DFT results

isotropic Eliashberg theory in PBEsol gives hexagonal Li5Sr in No. 191 a Tc (isotropic Migdal–Eliashberg) of 0.0 K.
linear response in PBEsol gives hexagonal Sc2TaMoC4 in No. 194 a λ of 0.75.
PBEsol gives tetragonal CsRh2As2 in No. 139 a ΔEf of -0.6 eV/atom.
DD-r2SCANH with spin-orbit coupling predicts that rhombohedral Ba2ThPoO6 in No. 148 has a theoretical VBM–CBM gap of 3.6 eV.